Within harmonic transition-state theory on rev-vdW-DF2, the reaction TiI4* + SiI3* → TiI3* + SiI4* on Si-terminated TiSi(210) (axes b < c < a) (remark: this method missed its lab check on barriers; an adsorbate has partly split; further bonds break past the saddle) is found to have a log10 of the forward rate coefficient in s⁻¹ per surface site at 200 °C, for unit coverages of the reactants of 8.1, a log10 of the forward rate coefficient in s⁻¹ per surface site at 300 °C, for unit coverages of the reactants of 8.9, a log10 of the forward rate coefficient in s⁻¹ per surface site at 400 °C, for unit coverages of the reactants of 9.4 and a log10(k_rev/s⁻¹) at 300 °C, per site at unit coverages of 9.3.

Within binary-encounter-Bethe (BEB) theory on G0W0 levels//ωB97X-D3(BJ), gaseous SnHEt3 (name: triethylhydridotin) (remark: this method missed its lab check) is found to have a total electron-impact ionization cross section at the peak of 23.4 Å².

Within DFT (r2SCAN), interstitial H in amorphous In-W-Zn oxide (In:W:Zn = 3:1:2) (mean over O sites bonded to 2 In + 2 Zn) (remark: a learned potential made the glass; not checked against measurements) is found to have an energy relative to the mean O site, charge state +1 of -0.11 eV.

Within DFT (r2SCAN), an O atom (of a hydroxyl; neighbours Zn at 2.08 Å (which has 3 O), In at 2.15 Å (6 O), In at 2.43 Å (6 O); H at 0.968 Å; 0.97 Å from the defect) at interstitial H (charge -1; as a hydroxyl; nearest metals Zn at 2.5 Å, In at 2.6 Å, In at 2.7 Å, In at 2.7 Å and In at 2.7 Å) in a-InGaZnO4 model prepared by cooling at 3 K/ps (remark: such values missed their lab check; a learned potential made the glass; metals trap two of the electrons, and in HSE06 such forms are almost never as stable as charge +1; includes a lasting rearrangement of the glass) is found to have a ¹⁷O quadrupolar coupling constant C_Q of -6.00 MHz and a quadrupolar asymmetry parameter η_Q of 0.24.

gaseous MnCp(CO)2(PH3) (name: dicarbonyl(cyclopentadienyl)(phosphine)manganese) was studied in ωB97M-V//ωB97X-D3(BJ), where its Mn 3d character of the added electron's orbital in the dissociated anion equals 38 %, its C 2p character of the added electron's orbital in the dissociated anion equals 36 %, its O 2p character of the added electron's orbital in the dissociated anion equals 20 %, its proportion of the fragmented anion's extra-electron orbital not accounted for by shells occupied in the isolated atoms equals 4 % and its ⟨r²⟩^(1/2) of the extra electron's orbital in the dissociated anion equals 1.9 Å.

Randomly placed Zn atoms on Ru sites in Ru (space group P63/mmc) (3.1 per 100 lattice sites, atoms at rest, averaged over directions) was studied in LDA + Kubo-Greenwood on PBEsol geometries, where its residual resistivity ρ_0 equals 17.2 μΩ-cm and its residual electrical resistivity normalized by defect concentration equals 5.5 μΩ cm per % of sites.

The complex formed by a phosphorus-on-indium antisite and a silicon atom occupying an indium lattice site in cubic InP (space group F-43m) (charge +2, spin 1/2, about Cs symmetry, nucleus: Si with 4 P at 2.28 to 2.30 Å, part of the defect, 2.28 Å from the atom with the most spin) was studied in hybrid DFT (HSE06) (remark: the isotropic part lacks core polarization), where its smallest-magnitude principal value of the ²⁹Si hyperfine tensor equals -16.7 MHz, its ²⁹Si hyperfine parameter A_2 (principal values ordered by magnitude) equals -19.2 MHz and its largest-magnitude principal component of A(²⁹Si) equals -29.1 MHz.

An added N atom (bonded to 1 Si at 1.70 Å, 2 Zn at 1.95 to 2.20 Å and 1 In at 2.13 Å; 0.3 Å into the amorphous InGaZnO4 from the interface) at an O vacancy with 2 N in place of 2 O beside it (charge 0; 1.0 Å into the amorphous InGaZnO4 from the interface) in a stack of SiO2 on InGaZnO4 (both amorphous) was studied in r²SCAN ΔSCF on HSE06 geometries (remark: atoms' shifts narrowly missed their lab check; one small model of the interface; includes a wider rearrangement of the stack), where its N 1s BE vs. amorphous InGaZnO4 VBM (calibrated to one measured line) equals 394.45 eV.

Within LAK with a full core hole on r²SCAN geometries, an O atom (neighbours Zn at 1.95 Å (which has 4 O), Zn at 2.00 Å (4 O), In at 2.10 Å (5 O), Zn at 2.45 Å (3 O); 3.34 Å from the defect) at an O vacancy (charge 0; the missing O was bonded to 1 In and 2 Zn; nearest metals Zn at 1.6 Å, Zn at 1.6 Å, In at 1.9 Å, Zn at 3.3 Å and Zn at 3.4 Å) in amorphous indium-zinc oxide (1:2 In:Zn) (1 eV broadening, energy scale calibrated to ZnO's measured peak) (remark: not checked against measurements; a learned potential made the glass) is found to have an O K-edge XANES peak height (absolute cross section, peak 1 of 2) of 0.96 Mb and an O K-edge XAS peak cross-section (peak 2 of 2) of 0.97 Mb.

CH3OH(ads) → CH3O(ads) + H(ads) on Ir(111) with 1.9 nm⁻² of preadsorbed hexafluoroacetylacetonate (1.61 nm² cell, hfac: hexafluoroacetylacetonate) was studied in harmonic transition-state theory on RPBE//rev-vdW-DF2 (remark: the barrier may be too high, as the path starts above the reactants' lowest state), where its log10(k_rev/s⁻¹) at 300 °C, per site at unit coverages equals 5.0.

An O atom (bonded to 2 In and 2 Zn; 3.15 Å from the defect) at an O vacancy (charge 0; the missing O was bonded to 1 In and 3 Zn; nearest metals Zn at 1.7 Å, Zn at 1.7 Å, Zn at 1.7 Å, In at 2.5 Å and In at 3.4 Å) in amorphous indium-zinc oxide (1:5 In:Zn) was studied in DFT (r2SCAN) (remark: such values missed their lab check; a learned potential made the glass), where its ¹⁷O quadrupolar coupling constant C_Q equals -2.08 MHz and its quadrupolar asymmetry parameter η_Q equals 0.41.

Within RPBE//rev-vdW-DF2, the reaction Al(CH2CHCH2)(N(CH3)2)2* → Al(CH2CHCH2)(N(CH3)2)* + N(CH3)2* on Al-terminated Ni2Al3(10-11) is found to have a reaction barrier measured from the adsorbed reactant of 0.60 eV and an E_TS relative to the gas-phase reactant of -0.85 eV.

the homogeneous gas-phase protolytic reaction between Ta(CH3)2Cl2F and HF producing Ta(CH3)Cl2F2 and CH4 was studied in PW6B95-D3(BJ)//ωB97X-D3(BJ) (remark: the same calculation in ωB97M-V missed its lab check on activation energies), where its H(TS) − H(separated reactants) at 298 K on the singlet (S = 0) surface equals 13.7 kJ mol⁻¹.

Pca2_1 HfO2:Mg with 3.12% Mg on the cation sublattice and 1.56% compensating plus 1.56% uncompensated V_O on the O sublattice (stress-free, one quasi-random Hf31MgO62 cell) was studied in DFT (PBEsol) (remark: not checked against measurements), where its bulk modulus (Voigt–Reuss–Hill average) equals 211 GPa and its VRH shear modulus equals 104 GPa.

Within r²SCAN+rVV10, an individual Sn atom on the (110) surface of Rh (remark: this method missed its lab check on barriers; the slab's magnetism may be an artefact) is found to have an activation energy for adatom hopping along the easiest direction of 0.394 eV, an adatom migration barrier for hopping in the second most favourable direction of 1.291 eV and an adatom–surface atom exchange barrier, E_ex of 0.771 eV.

An O atom (bonded to 2 In, 1 Ga and 1 Zn; 2.83 Å from the defect) at interstitial H (charge -1; as a hydroxyl; nearest metals Ga at 2.3 Å, In at 2.6 Å, In at 2.8 Å, In at 2.8 Å and Ga at 3.0 Å) in amorphous In-Ga-Zn oxide (In:Ga:Zn = 3:1:2) was studied in DFT (r2SCAN) (remark: such values missed their lab check; a learned potential made the glass; it may ionize in a larger cell; metals trap two of the electrons, and in HSE06 such forms are almost never as stable as charge +1), where its ¹⁷O quadrupolar coupling constant C_Q equals 2.86 MHz and its quadrupolar asymmetry parameter η_Q equals 0.52.

An ordered monolayer of the carboxylic acid C12H25NO2 (R-COOH → RCOO* + H*, R = 11-aminoundecyl, H* on a surface anion) on unmodified HfO2(-111) in the monoclinic phase (2.29 molecules per nm², 1 per cell) was studied in BEEF-vdW on rev-vdW-DF2 geometries (remark: not checked against measurements), where its reaction energy per molecule relative to the uncoated surface and gas-phase molecules (negative = favorable) equals -2.76 eV.

Within optB88-vdW//rev-vdW-DF2, the decomposition of MoOCl4* to MoOCl3* + Cl* over silicon-terminated Mo3Si(110) with preadsorbed oxygen (14.8 atoms/nm²) (1.35 nm² cell) (remark: the same calculation in rev-vdW-DF2 missed its lab check on clean surfaces' barriers; the surface itself rearranges; an adsorbed state may be short-lived; only a state on top of the layer, and a chemisorbed one may have been missed; it may split as it lands; the layer has a lower arrangement that the search missed; the layer rearranges into a higher form than its reference, and a lower one may exist) is found to have a reaction barrier measured from the adsorbed reactant of 0.51 eV.

Within HSE06 on r²SCAN geometries, an O atom (bonded to 1 In and 2 Ga; 2.72 Å from the defect) at interstitial H (charge -1; as H on metal; nearest metals Ga at 1.6 Å, Ga at 2.2 Å, Ga at 2.6 Å, In at 2.8 Å and Ga at 3.1 Å) in amorphous indium-gallium oxide (1:2 In:Ga) (remark: such values missed their lab check; a learned potential made the glass; usually not the lowest form at this charge) is found to have a ¹⁷O quadrupolar coupling constant C_Q of -4.80 MHz.

Within ωB97M-V/SMD//B3LYP-D4, the first transition state in the aqueous cleavage of the Si-O bond of Si(OH)3-OCH3 (a cluster model of deposited SiO2) by water (helped by H3PO4) (3 further explicit waters, etchant at 1 mol/L, associative path; at this point: Si-O forms and H transfer) is found to have a WBI(Si–O_leaving) of 0.49, an IAO net charge q(Si) of the central atom of 1.89 e, an IAO-derived partial atomic charge on the O being displaced of -0.62 e and a WBI of the forming Si–O bond of 0.30.

one Pb atom on free-standing monolayer 1T-PtSe2 with one Pt vacancy was studied in HSE06+rVV10 on r²SCAN+rVV10 geometries (remark: not checked against measurements; the atom pulls one of the sheet's from its place; leaving the opening costs more), where its through-sheet diffusion barrier from above, starting at the landing site equals 1.27 eV and its permeation barrier through the sheet from the lower side, relative to the adsorption site where the atom lands equals 1.22 eV.

SiH4 adsorbed on Si-terminated PtSi(011) (b < a < c) precovered with 15.8 Si nm⁻² (1.58 nm² cell) was studied in rev-vdW-DF2 (remark: the search may have missed a lower arrangement of the layer), where its longest silicon-hydrogen bond length in the adsorbate equals 1.50 Å.

An O atom (bonded to 3 In and 1 Zn; 3.27 Å from the defect) at an O vacancy holding one H (charge -1; as H on metal; the missing O was bonded to 4 In; nearest metals In at 2.0 Å, In at 2.2 Å, In at 2.3 Å, In at 2.6 Å and Zn at 3.5 Å) in amorphous In-Zn oxide (In:Zn = 2:1) was studied in HSE06 on r²SCAN geometries (remark: such values missed their lab check; a learned potential made the glass; it may ionize in a larger cell; metals trap two of the electrons, and in HSE06 such forms are almost never as stable as charge +1; the sign means little, as η is near 1), where its ¹⁷O quadrupolar coupling constant C_Q equals -1.76 MHz.

Within PBEsol (partly with r²SCAN force constants) + T-matrix, a nitrogen interstitial defect in 3C-SiC (space group F-43m) (charge +1, 2 unpaired electrons) (remark: not checked against measurements; the defect's scattering is probably a little low; a charged defect's resonance can depend on the cell's size; leaves out scattering by the defect's spin or reorientation; from a small supercell, whose images affect the defect strongly) is found to have a ν_res, lowest resonant scattering frequency of phonons, sharp or broad, from phase shifts of 4.7 THz.

Within r²SCAN+rVV10, the band of the Si-O stretch of OH bonded to Si (mixed with the motion of the slab's own bonds; one mode per cell) at the reacting site after the step O-HfCl3* + H2 → O-HfHCl2* + HCl (earlier: HfCl4 binds at O-H and loses Cl as HCl) on α-cristobalite SiO2(101) with 4.9 single silanols per nm² (1.6 nm² cell) (remark: the product may have lower forms) is found to have an average bond length for the stretching mode of 1.634 Å, an axial component of the bond's Cartesian interatomic force constant of 25.3 eV/Å² and a share of the assigned vibration in the band of 72 %.

Within r²SCAN on HSE06 geometries, the complex formed by a niobium atom occupying a zirconium lattice site and a vacancy on the oxygen sublattice in monoclinic ZrO2 (space group P21/c) (charge +2, spin 1/2, on the O site with 3 Zr at a mean 2.09 Å, about C1 symmetry, nucleus: O with 1 Nb at 2.00 Å and 3 Zr at 2.19 to 2.32 Å, 2.0 Å from the atom with the most spin) is found to have a ¹⁷O nuclear quadrupole coupling e²Qq/h of 1.46 MHz and a Voronoi atomic spin population ρ of 0.029 electrons.

Within r²SCAN+rVV10, the band of the torsion of CH3 bonded to C (one mode per cell) at the reacting site after the step Ru(dmbd)(CO)3 → Ru(dmbd)(CO)2* + CO* (dmbd = 2,3-dimethylbutadiene) on bare Mo(110) (1.1 nm² cell) (remark: the product may have lower forms) is found to have a share of the assigned vibration in the band of 28 %.

A C atom (bonded to 3 H and F) of intact adsorbed CH3F on clean α-Al2O3(0001) surface (coverage 0.73 per nm²) was studied in HSE06 ΔSCF on r²SCAN+rVV10 geometries (remark: not checked against measurements; less sure, as electrons probably drifted into a level that the hole pulls down), where its C 1s photoelectron binding-energy shift ΔE_b, taking C bonded to 3 H and F in gaseous CH3F as zero equals -0.04 eV.

An O atom (neighbours Ga at 1.86 Å (which has 4 O), In at 2.10 Å (5 O), In at 2.13 Å (6 O)) in a-In–Ga–Zn–O with cation ratio In:Ga:Zn = 2:2:1 (defect-free, quenched sample 5, 1 eV broadening, energy scale calibrated to ZnO's measured peak) was studied in r²SCAN with a full core hole (remark: not checked against measurements; a learned potential made the glass), where its O K-edge XANES peak height (absolute cross section, peak 1 of 3) equals 0.83 Mb, its O K-edge XAS peak cross-section (peak 2 of 3) equals 0.84 Mb and its O K-edge XANES peak cross-section (peak 3 of 3) equals 0.49 Mb.

An F atom (bonded to W; one of 6 alike) of intact adsorbed WF6 on a-Si3N4 with 4.3 F/nm² and 4.3 NH/nm² (coverage 0.86 per nm²) was studied in r²SCAN+rVV10 (remark: one small patch, and a learned potential made the glass; the surface is metastable, as it has a lower form; at best metastable, as a reacted form is lower), where its F–W bond length equals 1.85 Å and its height relative to the topmost heavy atom of the surface before adsorption equals 3.0 Å.

Within r²SCAN+rVV10, a wurtzite-phase Al0.67Sc0.33N(0001) capacitor with IrO2-terminated SrIrO3(001) top and bottom electrodes shorted together (8 cation planes thick, ordered alloy with zigzag chains of the rarer cation, cubic perovskite SrIrO3 strained to fit the film, single domain, polarity named as it started, at the interface that the polarization points away from) (remark: not checked against measurements; the electrode is strained by up to 5.1%; the film didn't stay uniform, so its phase and any polarization are only the starting ones; an electrode reconstructed; an interface reacted; the film reconstructed here) is found to have an interlayer spacing between the last cation layer of the film and the first electrode layer of 2.19 Å, a buckling of the interfacial electrode plane of 2.95 Å, a Q_Bader/A of the electrode's nearer half of -3.50 e/nm², an average Bader charge of the film's outermost N atoms of -1.50 e and a maximum protrusion of film nitrogen beyond the film's outermost cations of 2.72 Å.

Within hybrid DFT (HSE06), the complex formed by substitutional aluminum and substitutional magnesium in diamond (C) (in its lowest form at each charge) is found to have a relaxation volume ΔV_rel of the 0 charge state of 16.2 Å³, a minimum dE_f/dε over defect orientations for biaxial tensile strain in the (001) plane, charge state 0 of -879 meV/%, a biaxial strain coefficient of the defect formation energy ((001) plane, tensile positive), highest value over all orientations, charge state 0 of -818 meV/%, a dE_f/dε for uniaxial stress ∥ [110] (ε > 0 in tension, q = 0, min. over orientations) of -602 meV/% and a strain derivative of the defect formation energy for uniaxial stress along [110] (tensile strain positive), charge state 0, maximum over defect orientations of -268 meV/%.